Calculated properties

harmonic transition-state theory on RPBE//rev-vdW-DF2 predicts that the surface reaction cyclo[CH(SiCl2)CHCHCHCH]* → cyclo[CH(SiCl)CHCHCHCH]* + Cl* on a CsCl-type RuSi(110) surface terminated by both Ru and Si has a log₁₀ of the forward rate constant kf (s⁻¹) at 200 °C of 5.4, a log₁₀ of the forward rate constant kf (s⁻¹) at 300 °C of 6.7, a log₁₀ of the forward rate constant kf (s⁻¹) at 400 °C of 7.6 and a log10 of the backward rate constant in site⁻¹ s⁻¹ at 300 °C and unit coverages of 8.5. r2SCAN + Boltzmann transport with a constant mean free path gives NiSi2P3 (Imm2) (geometry optimized at the r²SCAN level, axis convention a < c < b) (remark: this method missed its lab check; so anisotropic that a polycrystal's value can lie far from the mean) an ordinary low-field Hall coefficient RH for B ∥ a at 295 K (negative for electrons) of 43.7 ×10⁻¹⁰ m³/C, an ordinary Hall coefficient R0 at 295 K in a weak field parallel to b (negative for electron-like carriers) of 7.76 ×10⁻¹⁰ m³/C, a 295 K low-field ordinary Hall coefficient (B along c, electrons negative, holes positive) of 7.05 ×10⁻¹⁰ m³/C and an ordinary ⟨RH⟩ (295 K, B → 0, orientation average) of 19.5 ×10⁻¹⁰ m³/C.